DFT results

wurtzite ZnS doped with 8.33% Mg on the cation sites, zero stress, single Zn₄₄Mg₄S₄₈ SQS, lowest-energy unconstrained switching path found, 48 f.u. reversed; DFT-LDA (remark: not checked against measurements); ferroelectric switching barrier: 84.7 meV per formula unit
Al/V co-substituted Pca2₁ ZrO₂ (Al on 3.12% of cation sites, V on 3.12% of cation sites), zero external stress, one special quasi-random Zr₃₀AlVO₆₄ cell, domain-wall-free switching with interchange of the spacer and polar layers; DFT (PBEsol) (remark: not checked against measurements); ferroelectric switching barrier: 21.2 meV per formula unit; E_reversed − E_initial (dopants fixed in place): -2.4 meV per formula unit; Ps along c (ΔP/2): 46.9 μC/cm2
polar orthorhombic (Pca21) HfO2 with Y on 6.25% of the cation sites and W on 3.12% of the cation sites, stress-free, one quasi-random Hf29Y2WO64 cell, uniform polarization reversal with oxygen crossing the cation planes, through Pbcm; HSE06 on r2SCAN+rVV10 geometries (remark: not checked against measurements); ferroelectric switching barrier: 193.2 meV per formula unit
wurtzite Al₀.₆₇Sc₀.₃₃N doped with 16.7% Y on the cation sites, +1% biaxially strained (0001) film, disorder represented by a single Al₂₄Sc₁₆Y₈N₄₈ SQS, concerted polarization flip through the flat-layered hexagonal structure; DFT (PBEsol) (remark: not checked against measurements); ferroelectric switching barrier: 93.0 meV per formula unit; E_reversed − E_initial (dopants fixed in place): 0.4 meV per formula unit
polar orthorhombic (Pca21) Hf₀.₅Zr₀.₅O₂ with Sn on 6.25% of the cation sites, (111)-oriented film at -2% epitaxial strain, biaxial, one Hf₁₅Zr₁₅Sn₂O₆₄ special quasirandom structure, uniform switching through the t-phase; DFT-LDA (remark: not checked against measurements); ferroelectric switching barrier: 44.8 meV per formula unit; E_reversed − E_initial (dopants fixed in place): -1.3 meV per formula unit; Ps along c (ΔP/2): 59.4 μC/cm2
Ba/Mo co-substituted Pca2₁ ZrO₂ (Ba on 3.12% of cation sites, Mo on 3.12% of cation sites), zero stress, one Zr₃₀BaMoO₆₄ SQS supercell, coherent switching, oxygen moving across the cation planes, Pbcm pathway; DFT (PBEsol) (remark: not checked against measurements); ferroelectric switching barrier: 118.5 meV per formula unit; E_reversed − E_initial (dopants fixed in place): 0.9 meV per formula unit; Ps along c (ΔP/2): 67.3 μC/cm2
Hf₀.₅Zr₀.₅O₂:Al (Pca2₁, 6.25% cation-site substitution, 1.56% of O sites vacant for charge balance), (001) epitaxial film, biaxial strain of +1%, alloy modelled by one Hf₁₅Zr₁₅Al₂O₆₃ SQS, spatially uniform switching by oxygen transit through the metal planes, via Pbcm; DFT-LDA (remark: not checked against measurements); ferroelectric switching barrier: 144.2 meV per formula unit; E_reversed − E_initial (dopants fixed in place): 10.6 meV per formula unit; Ps along c (ΔP/2): 71.6 μC/cm2
polar orthorhombic (Pca21) HfO2 with Ca on 3.12% of the cation sites and Nb on 6.25% of the cation sites, stress-free, one quasi-random Hf29Nb2CaO64 cell, lowest unconstrained path found for polarization reversal in 32 formula units; DFT (PBEsol) (remark: not checked against measurements); ferroelectric switching barrier: 55.6 meV per formula unit
Ca/Ta co-substituted Pca2₁ ZrO₂ (Ca on 6.25% of cation sites, Ta on 12.5% of cation sites), zero stress, single Zr₂₆Ta₄Ca₂O₆₄ SQS, lowest-energy unconstrained switching path found, 32 f.u. reversed; HSE06 on r2SCAN+rVV10 geometries (remark: not checked against measurements); ferroelectric switching barrier: 24.9 meV per formula unit
magnesium- and hafnium-codoped wurtzite AlN, with 16.7% and 16.7% of cation sites occupied, respectively, (0001)-oriented film at -1% biaxial strain, single Al₃₂Mg₈Hf₈N₄₈ special quasirandom structure, lowest unconstrained polarization-switching path found for 48 formula units; DFT (PBEsol) (remark: not checked against measurements); ferroelectric switching barrier: 68.5 meV per formula unit
Hf₀.₅Zr₀.₅O₂:Sc (Pca2₁, 12.5% cation-site substitution, 3.12% of O sites vacant for charge balance), (111)-oriented film at +2% epitaxial strain, biaxial, one Hf₁₄Zr₁₄Sc₄O₆₂ special quasirandom structure, uniform switching through the t-phase; r2SCAN+rVV10 (remark: not checked against measurements; the polar phase is strongly distorted); ferroelectric switching barrier: 12.4 meV per formula unit; E_reversed − E_initial (dopants fixed in place): 4.6 meV per formula unit; Ps along c (ΔP/2): 34.8 μC/cm2; out-of-plane component of the spontaneous polarization (Ps): 19.7 μC/cm2
Sc/Mo co-substituted Pca2₁ ZrO₂ (Sc on 6.25% of cation sites, Mo on 3.12% of cation sites), zero stress, single Zr₂₉Sc₂MoO₆₄ SQS, lowest-energy unconstrained switching path found, 32 f.u. reversed; DFT-LDA (remark: not checked against measurements); ferroelectric switching barrier: 30.5 meV per formula unit
wurtzite GaN doped with 33.3% Gd on the cation sites, (0001)-oriented film at -2% biaxial strain, single Ga₃₂Gd₁₆N₄₈ special quasirandom structure, lowest unconstrained polarization-switching path found for 48 formula units; DFT-LDA (remark: not checked against measurements); ferroelectric switching barrier: 53.5 meV per formula unit
magnesium- and tin-codoped wurtzite GaN, with 8.33% and 8.33% of cation sites occupied, respectively, zero stress, single Ga₄₀Mg₄Sn₄N₄₈ SQS, lowest-energy unconstrained switching path found, 48 f.u. reversed; HSE06 on r2SCAN+rVV10 geometries (remark: not checked against measurements); ferroelectric switching barrier: 102.3 meV per formula unit
HfO₂:Y (Pca2₁, 6.25% cation-site substitution, 1.56% of O sites vacant for charge balance), ε = -3% (biaxial), (111) film, Hf₃₀Y₂O₆₃ SQS supercell, uniform P reversal, spacer and polar layers trading places; HSE06 on r2SCAN+rVV10 geometries (remark: not checked against measurements); ferroelectric switching barrier: 37.0 meV per formula unit
lithium- and phosphorus-codoped wurtzite GaN, with 8.33% and 8.33% of cation sites occupied, respectively, zero stress, single Ga₄₀Li₄P₄N₄₈ SQS, lowest-energy unconstrained switching path found, 48 f.u. reversed; r2SCAN meta-GGA (remark: not checked against measurements); ferroelectric switching barrier: 73.2 meV per formula unit
lithium- and scandium-codoped wurtzite ZnO, with 8.33% and 8.33% of cation sites occupied, respectively, zero stress, single Zn₄₀Li₄Sc₄O₄₈ SQS, lowest-energy unconstrained switching path found, 48 f.u. reversed; r2SCAN+rVV10 (remark: not checked against measurements); ferroelectric switching barrier: 44.9 meV per formula unit
Y/Ta co-substituted Pca2₁ Hf₀.₅Zr₀.₅O₂ (Y on 6.25% of cation sites, Ta on 6.25% of cation sites), (001) epitaxial film, biaxial strain of +2%, alloy modelled by one Hf₁₄Zr₁₄Y₂Ta₂O₆₄ SQS, spatially uniform switching by oxygen transit through the metal planes, via Pbcm; r2SCAN+rVV10 (remark: not checked against measurements); ferroelectric switching barrier: 152.5 meV per formula unit; E_reversed − E_initial (dopants fixed in place): 0.3 meV per formula unit; Ps along c (ΔP/2): 70.9 μC/cm2
HfO₂:Be (Pca2₁, 3.12% cation-site substitution, 1.56% of O sites vacant for charge balance), (001) epitaxial film, biaxial strain of -2%, alloy modelled by one Hf₃₁BeO₆₃ SQS, spatially uniform switching by oxygen transit through the metal planes, via Pbcm; DFT (PBEsol) (remark: not checked against measurements); ferroelectric switching barrier: 144.5 meV per formula unit; E_reversed − E_initial (dopants fixed in place): 10.4 meV per formula unit; Ps along c (ΔP/2): 69.8 μC/cm2
polar orthorhombic (Pca21) HfO₂ with Sn on 6.25% of the cation sites, (111)-oriented film at -2% biaxial strain, single Hf₃₀Sn₂O₆₄ special quasirandom structure, lowest unconstrained polarization-switching path found for 32 formula units; DFT (PBEsol) (remark: not checked against measurements); ferroelectric switching barrier: 26.1 meV per formula unit
polar orthorhombic (Pca21) Hf0.5Zr0.5O2 with Ge on 6.25% of the cation sites and Ce on 6.25% of the cation sites, stress-free, one quasi-random Hf14Zr14Ge2Ce2O64 cell, uniform polarization reversal through the tetragonal structure; HSE06 on r2SCAN+rVV10 geometries (remark: not checked against measurements; the path passes a structure below both polar states; probably an upper bound); ferroelectric switching barrier: 7.5 meV per formula unit
wurtzite GaN doped with 16.7% In on the cation sites, (0001)-oriented film at -2% biaxial strain, single Ga₄₀In₈N₄₈ special quasirandom structure, lowest unconstrained polarization-switching path found for 48 formula units; r2SCAN meta-GGA (remark: not checked against measurements); ferroelectric switching barrier: 121.5 meV per formula unit
wurtzite Al0.75Sc0.25N with Zr on 6.25% of the cation sites and compensating vacancies on 2.08% of the cation sites, (0001) film at +1% biaxial strain, one quasi-random Al32Sc12Zr3N48 cell, lowest unconstrained path found for polarization reversal in 48 formula units; DFT (PBEsol) (remark: not checked against measurements); ferroelectric switching barrier: 41.8 meV per formula unit
polar orthorhombic (Pca21) Hf₀.₅Zr₀.₅O₂ with Ce on 12.5% of the cation sites, (001)-oriented film at 0% epitaxial strain, biaxial, one Hf₁₄Zr₁₄Ce₄O₆₄ special quasirandom structure, uniform switching through the t-phase; DFT-LDA (remark: not checked against measurements); ferroelectric switching barrier: 33.6 meV per formula unit; E_reversed − E_initial (dopants fixed in place): 3.7 meV per formula unit; Ps along c (ΔP/2): 49.8 μC/cm2
beryllium- and hafnium-codoped wurtzite GaN, with 4.17% and 4.17% of cation sites occupied, respectively, zero stress, one Ga₄₄Be₂Hf₂N₄₈ SQS supercell, coherent switching path through the planar layered-hexagonal structure; r2SCAN meta-GGA (remark: not checked against measurements); ferroelectric switching barrier: 436.2 meV per formula unit; E_reversed − E_initial (dopants fixed in place): -1.1 meV per formula unit; Ps along c (ΔP/2): 132.5 μC/cm2
lithium- and silicon-codoped wurtzite AlN, with 4.17% and 8.33% of cation sites occupied, respectively, zero stress, single Al₄₂Si₄Li₂N₄₈ SQS, lowest-energy unconstrained switching path found, 48 f.u. reversed; DFT-LDA (remark: not checked against measurements); ferroelectric switching barrier: 86.2 meV per formula unit
polar orthorhombic (Pca21) HfO2 with La on 6.25% of the cation sites and compensating vacancies on 1.56% of the O sites, (111) film at +3% biaxial strain, one quasi-random Hf30La2O63 cell, uniform polarization reversal with oxygen crossing the cation planes, through Pbcm; r2SCAN+rVV10 (remark: not checked against measurements); ferroelectric switching barrier: 168.4 meV per formula unit; E_reversed − E_initial (dopants fixed in place): -0.4 meV per formula unit; Ps along c (ΔP/2): 73.7 μC/cm2; out-of-plane component of the spontaneous polarization (Ps): 41.5 μC/cm2
polar orthorhombic (Pca21) Hf0.5Zr0.5O2 with La on 3.12% of the cation sites and P on 3.12% of the cation sites, stress-free, one quasi-random Hf15Zr15LaPO64 cell, lowest unconstrained path found for polarization reversal in 32 formula units; r2SCAN+rVV10 (remark: not checked against measurements; its saddle is one of uniform reversal); ferroelectric switching barrier: 30.5 meV per formula unit
o-Hf₀.₅Zr₀.₅O₂ (Pca2₁, polar) with 1.56% of O sites vacant and uncompensated, (001)-oriented film at +2% biaxial strain, single Hf₁₆Zr₁₆O₆₃ special quasirandom structure, lowest unconstrained polarization-switching path found for 32 formula units; r2SCAN+rVV10 (remark: not checked against measurements; the path passes a structure below both polar states; the saddle is unconfirmed; a path that begins at a vacancy wasn't tried); ferroelectric switching barrier: 25.4 meV per formula unit
polar orthorhombic (Pca21) Hf0.5Zr0.5O2 with Al on 6.25% of the cation sites and H on 3.12% of the anion sites, stress-free, one quasi-random Hf15Zr15Al2O62H2 cell, lowest unconstrained path found for polarization reversal in 32 formula units; DFT (PBEsol) (remark: not checked against measurements); ferroelectric switching barrier: 40.1 meV per formula unit
wurtzite AlN with Mg on 25% of the cation sites and Hf on 25% of the cation sites, with the dopants filling whole columns along c, stress-free, Al24Mg12Hf12N48 cell, lowest unconstrained path found for polarization reversal in 48 formula units; HSE06 on r2SCAN+rVV10 geometries (remark: not checked against measurements); ferroelectric switching barrier: 44.5 meV per formula unit
AlN (wurtzite, overall cation-site occupancy: Mg 12.5%, Hf 12.5%, adjacent basal planes filled with dopants in turn), mechanically free, Al₃₆Mg₆Hf₆N₄₈ cell, lowest of the unconstrained pathways found for reversing the polarization of 48 formula units; HSE06 on r2SCAN+rVV10 geometries (remark: not checked against measurements); ferroelectric switching barrier: 76.1 meV per formula unit